Calculated properties

non-crystalline Si4O5N2, reaction Si-O + HBr → Si-Br + H-O of one molecule with one Si-O bond, one typical bond, r = 1.64 Å, θ(Si–O–Si) = 117°, nearest neighbors of attacked Si: 3 O and 1 N, of leaving O: 2 Si by PBE0-D3(BJ) on r2SCAN+rVV10 geometries (remark: not checked against measurements; a learned potential made the glass) => E(pre-reaction complex) − E(empty glass) − E(free molecule) 1.27 eV
non-crystalline Hf2Si2O5N2, reaction Si-O + NH3 → Si-NH2 + H-O of one molecule with one Si-O bond, at one representative 1.6 Å bond, attacked Si coordinated to 2 O and 2 N, leaving O coordinated to 1 Si and 2 Hf at 94° and 154° to that bond by r2SCAN on r2SCAN+rVV10 geometries (remark: not checked against measurements; a learned potential made the glass; other bonds change too; the search is unsure in glasses with a metal) => E(pre-reaction complex) − E(empty glass) − E(free molecule) 0.45 eV